Computed values

SiO$_{2}$(101) (α-cristobalite, 4.9 Si–CH$_{3}$ nm⁻²), C atom (in C2H6N; bonded to 3 H and N; 0.2 Å above the adsorbate-free surface's top heavy atom; one of 2 alike) of reacted Sn(NMe2)4 (split into C7H21N3Sn (with CH3 from the slab, with no bond to the surface) and C2H6N (on Si)), coverage 0.61 × 10¹⁴ cm⁻² / HSE06 ΔSCF on r²SCAN+rVV10 geometries (remark: its lab check passed, but had no case like this; other products may be lower) / C 1s BE (vs. E$_{vac}$ of the adsorbate-free surface, one-point calibration to experiment): 290.07 eV